When In₃AlGa₃SbAs₆ (Cm, monoclinic) is calculated with HSE06 hybrid DFT, the mean atomic volume is 26.0 Å³ per atom.
We ran DFT-LDA on CuPb₂As₃ (Cc, monoclinic) (+3% biaxial strain in the (010) plane) and found that its mean atomic volume is 27.7 Å³ per atom.